We ran r2SCAN+rVV10//rev-vdW-DF2 on the reaction RhCp(CO)2* → Rh(CO)2* + (Cp)* on Rh(211) precovered with 7.9 NH per nm² (cell cross-section 1.78 nm^2) (remark: the same calculation in rev-vdW-DF2 missed its lab check on clean surfaces' barriers; the slab's lower magnetic state isn't used) and found that its energy of the activated complex relative to the reactant in the gas phase is -2.50 eV. We ran RPBE//rev-vdW-DF2 on the reaction Mo((CH3)3CN)2Cl2* → Mo(CH3C(CH2)(CH3)N)((CH3)3CN)Cl2* + H* on Mo(110) precovered with 9.1 CO per nm² (cell cross-section 1.75 nm^2) (remark: the surface itself rearranges; the layer rearranges into a higher form than its reference, and a lower one may exist; any barrier to entering the layer is left out) and found that its energy of the activated complex relative to the reactant in the gas phase is 3.82 eV. When the surface reaction Si2H6* → SiH3SiH2* + H* over Ru(0001) in the presence of 2.5 adsorbed acac groups per nm² (1.59 nm² cell, acac: acetylacetonate) is calculated with RPBE//rev-vdW-DF2 (remark: any barrier to entering the layer is left out; the top lies below the separated reactants or products), the energy of the activated complex relative to the reactant in the gas phase is -2.80 eV. We ran rev-vdW-DF2 on the surface step Ir(acac)3* → Ir(CH3C(O)CC(CH3)O)(acac)2* + H* on a slab of Ir(111) carrying 3.7 preadsorbed CO per nm² (1.61 nm² cell, acac: acetylacetonate) (remark: this method missed its lab check on clean surfaces' barriers; any barrier to entering the layer is left out) and found that its energy of the activated complex relative to the reactant in the gas phase is -1.11 eV. When the reaction RuCp2* → Ru(Cp)* + (Cp)* on Al-terminated RuAl(100) precovered with 16.1 H per nm² (cell cross-section 1.61 nm^2) is calculated with r2SCAN+rVV10//rev-vdW-DF2 (remark: the same calculation in rev-vdW-DF2 missed its lab check on clean surfaces' barriers; any barrier to entering the layer is left out; the saddle is mainly another motion than the bond's breaking), the energy of the activated complex relative to the reactant in the gas phase is -0.01 eV.